Formula & Functional & Remark & Energy change on adsorbing an isolated atom on the surface (negative if bound) [eV] \\
\hline
a single Co adatom on two layers of pseudomorphic Ni on Cu(100) & RPBE & the same calculation in r2SCAN+rVV10 missed its lab check on metal adatoms; the added element's arrangement is assumed & -3.585 \\
single Ti atom adsorbed on Ta(110) at a biaxial strain of −3% & RPBE & the same calculation in r2SCAN+rVV10 missed its lab check on metal adatoms; functionals disagree on its spin & -4.456 \\
one Ru atom coadsorbed with 0.25 monolayer of C on Pt(111) & RPBE & the same calculation in r2SCAN+rVV10 missed its lab check on metal adatoms; the added element's arrangement is assumed & -4.777 \\
a single In adatom on bare monoclinic ZrO2(-111) & PBEsol & the same calculation in r2SCAN+rVV10 missed its lab check on metal adatoms & -1.467 \\
Al monomer on Mo(211) & r2SCAN+rVV10 & this method missed its lab check on metal adatoms; the slab's magnetism may be an artefact & -4.862 \\
Os monomer on monolayer WSe$_2$ & HSE06+D3(BJ)//r2SCAN+rVV10 & the same calculation in r2SCAN+rVV10 missed its lab check on metal adatoms; the adatom is metastable, as it's lower once it enters or rearranges the surface & -2.135 \\
a single Zn adatom on Ni(100) & RPBE & the same calculation in r2SCAN+rVV10 missed its lab check on metal adatoms & -1.328 \\
single Ge atom adsorbed on monolayer 1T-SnS$_2$ & rev-vdW-DF2 & not checked against measurements & -2.956 \\
Rh (isolated adatom) on HfO$_2$ (monoclinic, bare ($\bar{1}$11) face) & PBEsol & the same calculation in r2SCAN+rVV10 missed its lab check on metal adatoms; the adatom is metastable, as it's lower once it enters or rearranges the surface & -3.504 \\
Zr monomer on Pd(111) & r2SCAN+rVV10 & this method missed its lab check on metal adatoms; the program warned about an electronic state; the slab's magnetism may be an artefact & -7.260 \\
isolated Ag adatom on Al(111) under 1.5% biaxial tensile strain & PBEsol & the same calculation in r2SCAN+rVV10 missed its lab check on metal adatoms & -2.559 \\
a single F adatom on Zr(0001) & RPBE & not checked against measurements; the program warned about an electronic state; the slab's magnetism may be an artefact & -6.136 \\
Sn monomer on Os(0001) & PBEsol & the same calculation in r2SCAN+rVV10 missed its lab check on metal adatoms & -4.848 \\
single Mn adatom on diamond(111) with one H on each top C atom & r2SCAN+rVV10 & this method missed its lab check on metal adatoms & -0.177 \\
C monomer on Hf(0001) & RPBE & not checked against measurements; the adatom is metastable, as it's lower once it enters or rearranges the surface; the slab's magnetism may be an artefact & -7.895 \\
single Ir atom adsorbed on Ti(0001) at a biaxial strain of −3% & PBEsol & the same calculation in r2SCAN+rVV10 missed its lab check on metal adatoms; a lower site may have been missed; the program warned about an electronic state; the clean slab's structure differs between functionals & -9.328 \\